First-principles data

* tetragonal Ti-W compound TiW2 (No. 139), (001)-oriented surface, t_film = 14.2 Å: r²SCAN+SOC density of states within about 0.2 eV of the Fermi level 1.130 states/eV per atom
* trigonal Au-Ag compound AuAg (No. 164), (10-11)-oriented surface, t_film = 9.6 Å: PBEsol work function 4.89 eV
* monoclinic BaI2O6 (No. 15): r²SCAN energy of formation -1.19 eV/atom; vs measured: formation enthalpy = -1.207 eV/atom (monoclinic)
* monoclinic lithium iron lead oxide LiFePb2O6 (No. 15), (010)-oriented surface, t_film = 7.9 Å: HSE06 (remark: not the ground state) net moment 0.30 μB/atom
* Ta5VMo4 (P4/mmm), (110) surface, 6.8 Å film: r²SCAN+SOC density of states within about 0.2 eV of the Fermi level 1.029 states/eV per atom
* ScAlO3 perovskite (Pnma), La substituting for Sc, 1 in 8: r²SCAN theoretical widest gap near the Fermi level 4.984 eV, theoretical gap between filled and empty levels 4.984 eV
* monoclinic La-Ni-Ga compound La2Ni2Ga (No. 15): r²SCAN volume 20.4 Å³/atom
* CrIr3 (Pm-3m), Ru substituting for Cr, 1 in 8: BEEF-vdW (remark: doubtful) net spin moment of the cell 10.49 μB